First-principles data

tetragonal VRu₃Si₂ [P4/mmm, tetragonal], Ru_Si[0], 24-atom supercell, elemental reference states / PBEsol / formation energy 2.87 eV